{"compound": "monoclinic RhPt₅Ge₂(110) surface", "space_group": "P2/m", "method": "r²SCAN", "H₂O adsorption energy using the regularized-restored SCAN (r²SCAN) functional [eV]": -0.56, "NH₃ adsorption energy using the regularized-restored SCAN (r²SCAN) functional [eV]": -1.10, "E_ads(H₂O) − E_ads(NH₃) (r2SCAN) [eV]": 0.54}